MnNiP2 [No. 26] by DFT-r2SCAN -> relative change in magnetic moment per unit volumetric strain, (dM/M)/(dV/V) 5.07, bulk modulus 85.9 GPa
Y3ZrAg2 [P4/mmm] by DFT-r2SCAN -> relative change in magnetic moment per unit volumetric strain, (dM/M)/(dV/V) 2.95, bulk modulus 65.3 GPa
Co2CrGe [Fm-3m] by DFT-r2SCAN -> relative change in magnetic moment per unit volumetric strain, (dM/M)/(dV/V) 0.25, bulk modulus 221 GPa
ordered Y3In0.5Al0.5 [No. 123] by DFT-r2SCAN -> relative change in magnetic moment per unit volumetric strain, (dM/M)/(dV/V) 1.22, bulk modulus 49.0 GPa
Ti2Bi [I4/mmm] by DFT-r2SCAN -> relative change in magnetic moment per unit volumetric strain, (dM/M)/(dV/V) 0.91, bulk modulus 74.4 GPa
Sc5TiZn4 [No. 123] by DFT-r2SCAN -> relative change in magnetic moment per unit volumetric strain, (dM/M)/(dV/V) 1.18, bulk modulus 79.0 GPa
Ti4Co5Ni [No. 123] by DFT-r2SCAN -> relative change in magnetic moment per unit volumetric strain, (dM/M)/(dV/V) 1.63, bulk modulus 165 GPa
Mn2ZrNbO8 [Cmmm] by r²SCAN+U -> relative change in magnetic moment per unit volumetric strain, (dM/M)/(dV/V) 0.62, bulk modulus 193 GPa